## Ba2Mg6Ga3 [P31m]
PBEsol results
unit-cell parameter a: 8.606 Å
length of lattice vector c: 4.584 Å

## ThSi2-type USi2(100), 7.7 Å thick layer
r2SCAN+SOC results
surface energy σ: 1.79 J/m2

## LiPoO2Br(010) [#11], 8.2 Å thick layer
r2SCAN+rVV10 results
ionization potential: 6.62 eV

## Zn3Au2Rh [#123], neutral Zn antisite on the Au site, 24-atom supercell, elemental reference states
AM05 results
remark: doubtful: it includes the strain energy of another functional's geometry
formation energy E_f: 0.39 eV

## Ca3Au8Sn3 [P-1], neutral Au vacancy (10-fold site), 28-atom cell, from the pure elements
r2SCAN+SOC results
remark: doubtful: it includes the strain energy of another functional's geometry
formation energy E_f: 0.70 eV

## Sc3Lu3Se4S4 [#2]
MS1 results
near-Fermi-level density of states (DOS, window half-width ≈ 0.4 eV): 0.275 states/eV per atom

## Cu2Au3 [#166], Ag dopant on an Au site (next to 9 Au and 3 Cu), 1/21 substitution
r2SCAN results
unit-cell parameter a: 2.864 Å
length of lattice vector c: 32.53 Å
average distance from the dopant site to its 12 nearest neighbors: 2.837 Å
relative change in mean atomic volume: -0.072 %

## YLa2O3 [#164], neutral Y-site vacancy, 24-atom supercell, elemental reference states
MACE-MPA-0 (machine-learned potential) results
formation energy E_f: 1.68 eV

## ZnCaAsH [#166]
PET-OMat-S (machine-learned potential) results
c44: 36.59 GPa
Poisson's ratio (Voigt–Reuss–Hill average): 0.206
longitudinal wave speed c_L in a polycrystal: 5.071 km/s
transverse sound velocity v_t of the polycrystalline aggregate: 3.085 km/s
elastic-constant Debye temperature T_D: 385.9 K

## Ti2ZrN4 [#63], Se dopant on a N site (next to 2 Ti and 2 Zr), 1/24 substitution
r2SCAN results
ΔE_sub: 2.26 eV

## In7Te10 [#155], Fe dopant on an In site (site 1 of 3), 1/14 substitution
HSE06 results
remark: doubtful
computed maximum bandgap in the neighbourhood of the Fermi energy: 0.693 eV
computed energy gap between occupied and unoccupied states: 0.602 eV

## Ga3CuGd(100) [#107], 6.1 Å thick layer
r2SCAN results
magnetic moment per atom: 1.45 μB per atom

## DyNbO4 [C2/c]
PBEsol results
cell volume per atom: 12.1 Å^3/atom

## Ga2BP3 [#8]
PBEsol results
computed lowest direct bandgap: 1.292 eV

## NaPSe3 [P-1], neutral Na vacancy, 30-atom cell, from the pure elements
SG4 results
formation energy E_f: 2.76 eV

## NiRh2Ta [#139]
PBEsol results
computed E_g: 0.00 eV